| compound | space group | theory | elastic constant (C11) [GPa] | elastic constant (C12) [GPa] | elastic constant (C13) [GPa] | elastic constant (C33) [GPa] | elastic constant (C44) [GPa] | elastic constant (C66) [GPa] |
|---|---|---|---|---|---|---|---|---|
| NiSi₃Sr | I4mm, No. 107 | DFT-r2SCAN | 164 | 58.4 | 63.3 | 176 | 76.0 | 59.4 |